{"compound": "amorphous InGaZnO_x (In/Ga/Zn molar ratio 2/2/1)", "system": "H atom (of a hydroxyl; nearest O at 0.978 and 2.04 Å; its O has Ga at 1.87 Å (which has 4 O), In at 2.21 Å (5 O)) at interstitial H (charge -1; as a hydroxyl; nearest metals Ga at 2.5 Å, In at 2.7 Å, Ga at 3.2 Å, In at 3.2 Å and Ga at 3.5 Å)", "method": "HSE06 on r2SCAN geometries", "remark": "such values missed their lab check, which had only other elements; a learned potential made the glass; it may ionize in a larger cell; metals trap two of the electrons, and in HSE06 such forms are almost never as stable as charge +1; includes a lasting rearrangement of the glass", "²H quadrupole coupling constant C_Q [MHz]": 0.261, "asymmetry ηQ of the quadrupole coupling tensor": 0.05}
{"compound": "bare Ge(111), with adatoms and rest atoms (2×2)", "system": "surface Ge atom (bonded to 4 Ge; 2.0 Å below the surface's top heavy atom; one of 9 alike)", "method": "HSE06 ΔSCF on r2SCAN+rVV10 geometries", "remark": "the real surface's full reconstruction is left out; a 3p hole stands in for the 3d one", "Ge 3d5/2 XPS binding energy on the vacuum scale with single-line experimental calibration [eV]": 33.66, "Ge 3d5/2 CLS relative to the substrate component [eV]": -0.17}
{"compound": "reaction WCl6(g) + 5/2 Si2H6(g) → WSi2(s) + 3 SiCl2(g) + 15/2 H2(g), per WCl6 consumed", "method": "ωB97M-V with measured sublimation enthalpies and rev-vdW-DF2's formation energy of the solid", "remark": "this method missed its lab check", "298 K reaction enthalpy [eV]": -2.68}
{"compound": "AlMe3 adsorbed on β-Si3N4(0001) with 6.0 OH and 6.0 NH per nm²", "system": "coverage 0.67 per nm², intact", "method": "RPBE-D3//r2SCAN+rVV10", "remark": "not checked against measurements; counts from the monomer, though the vapour can be largely dimers; the surface is metastable, as it has a lower form", "ΔE_ads (negative means binding) [eV]": -0.94}
{"compound": "the gas-phase dissociative ionization e⁻ + Cu(allyl) → Cu + allyl⁺ + 2 e⁻", "method": "ωB97M-V//ωB97X-D3(BJ)", "remark": "not checked against measurements", "thermodynamic threshold energy at 0 K [eV]": 9.81}
{"compound": "isolated system of one neutral silicon atom and one neutral osmium atom", "system": "lowest electronic state found, spin-unrestricted", "method": "scalar-relativistic ωB97M-V", "remark": "unlike r2SCAN's", "Nα − Nβ at R = 0.6 Å": 0.00}
{"compound": "pristine TiN(100)", "system": "reaction TiCl4 → TiCl3* + Cl* at a full inhibitor layer of bis(dimethylamino)dimethylsilane (bound by SiMe2(NMe2)2 → SiC4H12N* + C2H6N*; 1.1 per nm²), less one molecule per cell,, 1.78 nm² cell", "method": "rev-vdW-DF2//r2SCAN+rVV10", "remark": "not checked against measurements; its electronic state is in doubt", "apparent barrier (transition state vs. separated reactants) [eV]": -2.78, "barrier height measured from the adsorbed state [eV]": 1.19, "shift of the transition-state energy by the inhibitor, inhibited less uninhibited surface, each at its best site [eV]": -0.16, "reaction energy from the separated reactants to the adsorbed products [eV]": -2.96}
{"compound": "polar orthorhombic (Pca21) HfO2 with Si on 6.25% of the cation sites", "system": "(001) film at -3% biaxial strain, one quasi-random Hf30Si2O64 cell, uniform polarization reversal with the polar and spacer layers swapping roles", "method": "HSE06 on r2SCAN+rVV10 geometries", "remark": "not checked against measurements", "barrier height for polarization switching [meV per formula unit]": 85.4}